crystal & space group & system & theory & remark & result \\
\hline
Gd3Ga5O12 garnet & - & Cu_i & r²SCAN & may include the filling of a band, with the framework broken & binding energy for single-Cu insertion -4.80 eV \\
FeAl6 & Cmcm & interstitial Cu & r²SCAN & - & binding energy for single-Cu insertion -1.03 eV; change in cell volume induced by one extra copper atom 12.7 Å³; change in the cell's net magnetic moment due to a single copper interstitial 0.00 μ_B \\